Computed values

At the r2SCAN+rVV10 with PBEsol's Born charges and ε∞ level, Al-doped rutile TiO2 with 2 Al replacing Ti and 2 interstitial H per 8 formula units (energetically most favorable arrangement found, no external stress, P1 space group, axes of the rutile parent cell with a ≤ b, single-domain fixed-cell response at 0 K) (remark: this method missed its lab check; undoped rutile TiO2 comes out much too soft) shows a lowest principal static permittivity of 39.4, a middle principal static permittivity of 46.5 and a highest principal static permittivity of 71.2. At the rev-vdW-DF2 level, bare Mo(110) with adsorbed AlMe2Cl (non-dissociative adsorption, θ = 0.89 nm⁻²) (remark: the same calculation in r2SCAN+rVV10 missed its lab check; counts from the monomer, though the vapour can be largely dimers; at best metastable, as a reacted form is lower in r2SCAN+rVV10) shows an adsorption energy (negative if bound) of -2.02 eV.